First-principles data

1. RbAgH2Cl4 (space group I222): DFT-PBEsol Hill-averaged shear modulus G_H 5.81 GPa, VRH-averaged elastic modulus E 15.23 GPa, Poisson's ratio (Hill) 0.310, longitudinal sound velocity v_l (polycrystalline) 2.656 km/s, speed of sound (shear waves, polycrystal) 1.393 km/s
2. Zr2N (space group P-31m), on the lattice of Zr2O: DFT-PBEsol phonon-limited basal-plane resistivity at 300 K 123.1 μΩ-cm, ρ_ph(300 K) along c 82.25 μΩ-cm, electron-phonon interaction constant lambda 0.678, mean free path of electrons at 300 K 2.063 nm
3. orthorhombic BaO3 (space group Aea2, #41): AM05 hole effective mass (harmonic mean over directions) 2.359 mₑ
4. SrAgGa (space group Imm2): DFT (r2SCAN) heat of formation -0.4 eV atom⁻¹